{"compound": "free pair of neutral palladium and tungsten atoms", "system": "lowest-lying state found, measured from the free-atom dissociation limit", "method": "scalar-relativistic CCSD(T)", "remark": "not checked against measurements; lacks spin-orbit coupling, which matters here; less sure, as one determinant describes the pair poorly", "interaction energy (2.2 Å apart) [eV]": -2.071}
{"compound": "free pair of neutral titanium and gold atoms", "system": "lowest-lying state found, measured from the free-atom dissociation limit", "method": "scalar-relativistic CCSD(T)", "remark": "not checked against measurements", "interaction energy (1.6 Å apart) [eV]": 9.827, "interaction energy (1.8 Å apart) [eV]": 2.932, "interaction energy (2 Å apart) [eV]": -0.286, "interaction energy (2.2 Å apart) [eV]": -1.728}
{"compound": "free pair of neutral argon and ruthenium atoms", "system": "lowest-lying state found, measured from the free-atom dissociation limit", "method": "scalar-relativistic CCSD(T)", "remark": "not checked against measurements; less sure, as one determinant describes the pair poorly", "interaction energy (2.2 Å apart) [eV]": 1.169}
{"compound": "an isolated pair of neutral He and Pt atoms", "system": "lowest electronic state found, relative to the separate atoms", "method": "scalar-relativistic LDA", "remark": "not checked against measurements; lacks spin-orbit coupling, which matters here", "interaction energy (0.6 Å apart) [eV]": 139.4, "interaction energy (0.7 Å apart) [eV]": 78.87, "interaction energy (0.8 Å apart) [eV]": 45.25, "interaction energy (0.9 Å apart) [eV]": 25.78, "interaction energy (1 Å apart) [eV]": 14.32, "interaction energy (1.1 Å apart) [eV]": 7.617}
{"compound": "free pair of neutral zinc and antimony atoms", "system": "lowest-lying state found, measured from the free-atom dissociation limit", "method": "scalar-relativistic MP2", "remark": "not checked against measurements", "interaction energy (1.4 Å apart) [eV]": 27.46, "interaction energy (1.5 Å apart) [eV]": 17.86, "interaction energy (1.6 Å apart) [eV]": 11.57, "interaction energy (1.8 Å apart) [eV]": 4.690, "interaction energy (2 Å apart) [eV]": 1.796, "interaction energy (2.2 Å apart) [eV]": 0.918}
{"compound": "an isolated pair of neutral C and Ne atoms", "system": "lowest electronic state found, relative to the separate atoms", "method": "scalar-relativistic MP2", "remark": "not checked against measurements", "interaction energy (0.07 Å apart) [eV]": 7916.9, "interaction energy (0.1 Å apart) [eV]": 4736.1, "interaction energy (0.125 Å apart) [eV]": 3329.7, "interaction energy (0.15 Å apart) [eV]": 2445.1, "interaction energy (0.2 Å apart) [eV]": 1451.2, "interaction energy (0.25 Å apart) [eV]": 953.2}
{"compound": "free pair of neutral helium and lutetium atoms", "system": "lowest-lying state found, measured from the free-atom dissociation limit", "method": "scalar-relativistic CCSD(T)", "remark": "not checked against measurements", "interaction energy (0.8 Å apart) [eV]": 51.90, "interaction energy (0.9 Å apart) [eV]": 34.23, "interaction energy (1 Å apart) [eV]": 22.97, "interaction energy (1.1 Å apart) [eV]": 15.46, "interaction energy (1.2 Å apart) [eV]": 10.37, "interaction energy (1.3 Å apart) [eV]": 6.925}
{"compound": "free pair of neutral arsenic and molybdenum atoms", "system": "lowest-lying state found, measured from the free-atom dissociation limit", "method": "scalar-relativistic r2SCAN", "remark": "not checked against measurements", "interaction energy (1.3 Å apart) [eV]": 43.60, "interaction energy (1.4 Å apart) [eV]": 27.36, "interaction energy (1.5 Å apart) [eV]": 16.28, "interaction energy (1.6 Å apart) [eV]": 8.981, "interaction energy (1.8 Å apart) [eV]": 1.171, "interaction energy (2 Å apart) [eV]": -1.779}
{"compound": "free pair of neutral cobalt and rhenium atoms", "system": "lowest-lying state found, measured from the free-atom dissociation limit", "method": "scalar-relativistic MP2", "remark": "not checked against measurements; lacks spin-orbit coupling, which matters here; far from CCSD(T), as second order isn't enough", "interaction energy (1.3 Å apart) [eV]": 23.73, "interaction energy (1.4 Å apart) [eV]": 11.80, "interaction energy (1.5 Å apart) [eV]": 4.647, "interaction energy (1.8 Å apart) [eV]": -0.652}
{"compound": "free pair of neutral lithium and krypton atoms", "system": "lowest-lying state found, measured from the free-atom dissociation limit", "method": "scalar-relativistic ωB97M-V", "remark": "not checked against measurements", "interaction energy (0.8 Å apart) [eV]": 69.74, "interaction energy (0.9 Å apart) [eV]": 48.57, "interaction energy (1 Å apart) [eV]": 34.29, "interaction energy (1.1 Å apart) [eV]": 24.15, "interaction energy (1.2 Å apart) [eV]": 16.89, "interaction energy (1.3 Å apart) [eV]": 11.72}
{"compound": "free pair of neutral boron and aluminum atoms", "system": "lowest-lying state found, measured from the free-atom dissociation limit", "method": "scalar-relativistic ωB97M-V", "remark": "not checked against measurements", "interaction energy (0.3 Å apart) [eV]": 746.6, "interaction energy (0.35 Å apart) [eV]": 532.5, "interaction energy (0.4 Å apart) [eV]": 384.9, "interaction energy (0.45 Å apart) [eV]": 282.0, "interaction energy (0.5 Å apart) [eV]": 209.9, "interaction energy (0.6 Å apart) [eV]": 122.1}
{"compound": "free pair of neutral strontium and palladium atoms", "system": "lowest-lying state found, measured from the free-atom dissociation limit", "method": "scalar-relativistic r2SCAN", "remark": "not checked against measurements", "interaction energy (0.7 Å apart) [eV]": 864.9, "interaction energy (0.8 Å apart) [eV]": 524.9, "interaction energy (0.9 Å apart) [eV]": 315.3, "interaction energy (1 Å apart) [eV]": 191.1, "interaction energy (1.1 Å apart) [eV]": 117.7, "interaction energy (1.2 Å apart) [eV]": 73.28}
{"compound": "an isolated pair of neutral Se and Hf atoms", "system": "lowest electronic state found, relative to the separate atoms", "method": "scalar-relativistic Hartree-Fock", "remark": "not checked against measurements", "interaction energy (0.35 Å apart) [eV]": 8427.0, "interaction energy (0.4 Å apart) [eV]": 5715.4, "interaction energy (0.45 Å apart) [eV]": 4017.4, "interaction energy (0.5 Å apart) [eV]": 2893.6, "interaction energy (0.6 Å apart) [eV]": 1530.0, "interaction energy (0.7 Å apart) [eV]": 843.8}
{"compound": "free pair of neutral beryllium and yttrium atoms", "system": "lowest-lying state found, measured from the free-atom dissociation limit", "method": "scalar-relativistic PBE0", "remark": "not checked against measurements", "interaction energy (2.4 Å apart) [eV]": -0.555}
{"compound": "free pair of neutral phosphorus and osmium atoms", "system": "lowest-lying state found, measured from the free-atom dissociation limit", "method": "scalar-relativistic LDA", "remark": "not checked against measurements; lacks spin-orbit coupling, which matters here", "interaction energy (0.9 Å apart) [eV]": 190.7, "interaction energy (1 Å apart) [eV]": 116.5, "interaction energy (1.1 Å apart) [eV]": 70.50, "interaction energy (1.2 Å apart) [eV]": 42.18, "interaction energy (1.3 Å apart) [eV]": 24.32, "interaction energy (1.4 Å apart) [eV]": 12.36}
{"compound": "an isolated pair of neutral Ni and Tl atoms", "system": "lowest electronic state found, relative to the separate atoms", "method": "scalar-relativistic r2SCAN", "remark": "not checked against measurements", "interaction energy (0.8 Å apart) [eV]": 478.9, "interaction energy (0.9 Å apart) [eV]": 294.0}
{"compound": "free pair of neutral niobium and cadmium atoms", "system": "lowest-lying state found, measured from the free-atom dissociation limit", "method": "scalar-relativistic MP2", "remark": "not checked against measurements", "interaction energy (0.45 Å apart) [eV]": 3877.9, "interaction energy (0.5 Å apart) [eV]": 2848.5, "interaction energy (0.6 Å apart) [eV]": 1639.2, "interaction energy (0.7 Å apart) [eV]": 971.2, "interaction energy (0.8 Å apart) [eV]": 571.9, "interaction energy (0.9 Å apart) [eV]": 345.2}
{"compound": "free pair of neutral arsenic and iodine atoms", "system": "lowest-lying state found, measured from the free-atom dissociation limit", "method": "scalar-relativistic PBE0", "remark": "not checked against measurements", "interaction energy (1.3 Å apart) [eV]": 60.06, "interaction energy (1.4 Å apart) [eV]": 40.16, "interaction energy (1.5 Å apart) [eV]": 26.34, "interaction energy (1.6 Å apart) [eV]": 16.73, "interaction energy (1.8 Å apart) [eV]": 5.527, "interaction energy (2 Å apart) [eV]": 0.404}
{"compound": "free pair of neutral nitrogen and osmium atoms", "system": "lowest-lying state found, measured from the free-atom dissociation limit", "method": "scalar-relativistic r2SCAN", "remark": "not checked against measurements; lacks spin-orbit coupling, which matters here", "interaction energy (0.8 Å apart) [eV]": 132.8, "interaction energy (0.9 Å apart) [eV]": 72.61, "interaction energy (1 Å apart) [eV]": 38.43, "interaction energy (1.1 Å apart) [eV]": 18.57, "interaction energy (1.2 Å apart) [eV]": 6.942, "interaction energy (1.3 Å apart) [eV]": 0.099}
{"compound": "an isolated pair of neutral Cd and Xe atoms", "system": "lowest electronic state found, relative to the separate atoms", "method": "scalar-relativistic MP2", "remark": "not checked against measurements", "interaction energy (0.9 Å apart) [eV]": 473.5, "interaction energy (1 Å apart) [eV]": 301.0, "interaction energy (1.1 Å apart) [eV]": 193.2, "interaction energy (1.2 Å apart) [eV]": 126.2, "interaction energy (1.3 Å apart) [eV]": 84.19, "interaction energy (1.4 Å apart) [eV]": 57.24}
{"compound": "free pair of neutral germanium and tungsten atoms", "system": "lowest-lying state found, measured from the free-atom dissociation limit", "method": "scalar-relativistic ωB97M-V", "remark": "not checked against measurements; lacks spin-orbit coupling, which matters here", "interaction energy (1.6 Å apart) [eV]": 10.30, "interaction energy (1.8 Å apart) [eV]": 2.368, "interaction energy (2 Å apart) [eV]": -0.900, "interaction energy (2.2 Å apart) [eV]": -2.081}
{"compound": "free pair of neutral potassium and rhodium atoms", "system": "lowest-lying state found, measured from the free-atom dissociation limit", "method": "scalar-relativistic Hartree-Fock", "remark": "not checked against measurements", "interaction energy (2 Å apart) [eV]": 3.134, "interaction energy (2.2 Å apart) [eV]": 1.797}
{"compound": "an isolated pair of neutral Se and Pd atoms", "system": "lowest electronic state found, relative to the separate atoms", "method": "scalar-relativistic LDA", "remark": "not checked against measurements", "interaction energy (0.8 Å apart) [eV]": 449.1, "interaction energy (0.9 Å apart) [eV]": 279.3, "interaction energy (1 Å apart) [eV]": 171.3, "interaction energy (1.1 Å apart) [eV]": 104.2, "interaction energy (1.2 Å apart) [eV]": 62.94, "interaction energy (1.3 Å apart) [eV]": 37.54}
{"compound": "free pair of neutral helium and xenon atoms", "system": "lowest-lying state found, measured from the free-atom dissociation limit", "method": "scalar-relativistic r2SCAN", "remark": "this method missed its lab check on noble gases' repulsion below 80 eV", "interaction energy (0.8 Å apart) [eV]": 70.06, "interaction energy (0.9 Å apart) [eV]": 47.16, "interaction energy (1 Å apart) [eV]": 33.11, "interaction energy (1.1 Å apart) [eV]": 24.10, "interaction energy (1.2 Å apart) [eV]": 17.93, "interaction energy (1.3 Å apart) [eV]": 13.47}
{"compound": "free pair of neutral silicon and mercury atoms", "system": "lowest-lying state found, measured from the free-atom dissociation limit", "method": "scalar-relativistic PBE0", "remark": "not checked against measurements", "interaction energy (2 Å apart) [eV]": 0.779, "interaction energy (2.2 Å apart) [eV]": -0.295, "interaction energy (2.4 Å apart) [eV]": -0.638}
{"compound": "free pair of neutral zinc and ruthenium atoms", "system": "lowest-lying state found, measured from the free-atom dissociation limit", "method": "scalar-relativistic MP2", "remark": "not checked against measurements", "interaction energy (0.7 Å apart) [eV]": 590.0, "interaction energy (0.8 Å apart) [eV]": 346.9, "interaction energy (0.9 Å apart) [eV]": 213.0, "interaction energy (1 Å apart) [eV]": 133.1, "interaction energy (1.1 Å apart) [eV]": 83.52, "interaction energy (1.2 Å apart) [eV]": 52.70}
{"compound": "an isolated pair of neutral H and Sb atoms", "system": "lowest electronic state found, relative to the separate atoms", "method": "scalar-relativistic r2SCAN", "remark": "not checked against measurements", "interaction energy (0.05 Å apart) [eV]": 9520.7, "interaction energy (0.07 Å apart) [eV]": 5943.2, "interaction energy (0.1 Å apart) [eV]": 3451.2, "interaction energy (0.125 Å apart) [eV]": 2386.0, "interaction energy (0.15 Å apart) [eV]": 1740.2, "interaction energy (0.2 Å apart) [eV]": 1037.7}
{"compound": "free pair of neutral sulfur and gallium atoms", "system": "lowest-lying state found, measured from the free-atom dissociation limit", "method": "scalar-relativistic ωB97M-V", "remark": "not checked against measurements", "interaction energy (0.5 Å apart) [eV]": 972.3, "interaction energy (0.6 Å apart) [eV]": 540.4, "interaction energy (0.7 Å apart) [eV]": 302.4, "interaction energy (0.8 Å apart) [eV]": 178.5, "interaction energy (0.9 Å apart) [eV]": 110.9, "interaction energy (1 Å apart) [eV]": 71.09}
{"compound": "free pair of neutral silicon and sulfur atoms", "system": "lowest-lying state found, measured from the free-atom dissociation limit", "method": "scalar-relativistic LDA", "remark": "not checked against measurements", "interaction energy (1.5 Å apart) [eV]": -1.550, "interaction energy (1.6 Å apart) [eV]": -4.478}
{"compound": "an isolated pair of neutral Al and S atoms", "system": "lowest electronic state found, relative to the separate atoms", "method": "scalar-relativistic ωB97M-V", "remark": "not checked against measurements", "interaction energy (0.9 Å apart) [eV]": 82.05, "interaction energy (1 Å apart) [eV]": 55.82, "interaction energy (1.1 Å apart) [eV]": 37.73, "interaction energy (1.2 Å apart) [eV]": 24.46, "interaction energy (1.3 Å apart) [eV]": 14.66, "interaction energy (1.4 Å apart) [eV]": 7.648}
{"compound": "an isolated pair of neutral Ge and Pt atoms", "system": "lowest electronic state found, relative to the separate atoms", "method": "scalar-relativistic Hartree-Fock", "remark": "not checked against measurements; lacks spin-orbit coupling, which matters here", "interaction energy (1 Å apart) [eV]": 197.9, "interaction energy (1.1 Å apart) [eV]": 125.1, "interaction energy (1.2 Å apart) [eV]": 78.10, "interaction energy (1.3 Å apart) [eV]": 48.40, "interaction energy (1.4 Å apart) [eV]": 29.37, "interaction energy (1.5 Å apart) [eV]": 17.30}
{"compound": "free pair of neutral technetium and bismuth atoms", "system": "lowest-lying state found, measured from the free-atom dissociation limit", "method": "scalar-relativistic MP2", "remark": "not checked against measurements; lacks spin-orbit coupling, which matters here", "interaction energy (1.2 Å apart) [eV]": 132.6, "interaction energy (1.3 Å apart) [eV]": 87.36, "interaction energy (1.4 Å apart) [eV]": 57.14, "interaction energy (1.5 Å apart) [eV]": 38.33, "interaction energy (1.8 Å apart) [eV]": 9.169, "interaction energy (2 Å apart) [eV]": 1.595}